At the PBEsol ΔSCF on r2SCAN+rVV10 geometries level, an I atom (in I3Si; bonded to Si, and to Hf of the surface) of reacted SiI4 (split into I3Si (on Hf and O) and I (on Hf)) on hydroxylated monoclinic HfO2(-111), with 2.3 terminal OH and 2.3 bridging OH per nm² (coverage 0.76 per nm²) (remark: its lab check passed, but had no case like this; other products may be lower) shows an EB(I 3d5/2) (adsorbate-free surface E_vac = 0, calibrated to one experimental line) of 625.64 eV.